Calculated properties

Compound	Symmetry	Theory	Result
Cs1 Pa1 Te3	P63/mmc	r2SCAN+rVV10	ρ 5.88 g/cm³; decomposition energy ΔE_d (compound minus competing phases) 16 meV atom⁻¹; cohesive energy of the solid 4.16 eV per atom
Fe3 S4 Sb2	P21/c	PBE	maximum local magnetic moment 0.91 μB; magnetization 0.00 T; absolute spin polarisation at the Fermi level 0.0 %; E(lowest non-FM order) − E(FM) -8 meV per magnetic atom
cubic double perovskite Sr2CrSbO6	-	PBE	shear elastic modulus 99 GPa; Young's modulus 243 GPa
Au1 I3 K1	C2/m	PBE	ρ 4.78 g/cm³; decomposition energy ΔE_d (compound minus competing phases) -7 meV atom⁻¹; cohesive energy of the solid 2.24 eV per atom